Within r2SCAN ΔSCF on r2SCAN+rVV10 geometries, a surface Al atom (bonded to 6 Ru and 3 Al, and to C of the adsorbate; 0.1 Å below the adsorbate-free surface's top heavy atom) beside intact adsorbed phenol on pristine RuAl (110) facet (θ = 1.00 nm⁻²) (remark: its lab check passed, but had no case like this; its calibration, in a metal, may not carry over) is found to have a core-level Al 2p3/2 binding energy (from the Fermi level, calibrated to one measured line) of 72.10 eV.

A surface Al atom (bonded to 3 N, and to C of the adsorbate; 0.1 Å above the adsorbate-free surface's top heavy atom) beside intact adsorbed AlEt3 on bare AlN(10-10) (coverage 1.08 per nm²) was studied in PBEsol ΔSCF on r2SCAN+rVV10 geometries (remark: its lab check passed, but had no case like this; partly dissociated, with a bond stretched by over 18%; its calibration, in a metal, may not carry over; at best metastable, as a reacted form is lower), where its core-level Al 2p3/2 binding energy (from the vacuum level of the adsorbate-free surface, calibrated to one measured line) equals 78.02 eV.

Within PBEsol ΔSCF on r2SCAN+rVV10 geometries, an Al atom (bonded to 2 C and Cl, and to Ge of the surface) of intact adsorbed AlMe2Cl on bare Si0.5Ge0.5(100), with buckled dimers (p(2×2)) (coverage 0.82 per nm²) (remark: its lab check passed, but had no case like this; one random arrangement of the alloy; its calibration, in a metal, may not carry over; at best metastable, as a reacted form is lower) is found to have a core-level Al 2p3/2 binding energy (from the vacuum level of the adsorbate-free surface, calibrated to one measured line) of 77.84 eV.

Within PBEsol ΔSCF on r2SCAN+rVV10 geometries, a surface Al atom (bonded to 5 O, and to N of the adsorbate; 1.8 Å below the adsorbate-free surface's top heavy atom) beside intact adsorbed W(NtBu)2(NMe2)2 on amorphous Al2O3 with 7.2 OH per nm² (coverage 0.45 per nm²) (remark: its lab check passed, but had no case like this; one small patch, and a learned potential made the glass; the surface is metastable, as it has a lower form; its calibration, in a metal, may not carry over; at best metastable, as a reacted form is lower) is found to have a core-level Al 2p3/2 binding energy (from the vacuum level of the adsorbate-free surface, calibrated to one measured line) of 79.14 eV.